CaB6N6Cl2 (P3) by r²SCAN, static, by perturbation theory → powder-averaged static SHG coefficient 5.26 pm/V, largest static nonlinear optical coefficient d for parallel polarisations 7.62 pm/V
LiTi2Zn2Al (P4/mmm) by DFT (r2SCAN) → formation energy -0.28 eV per atom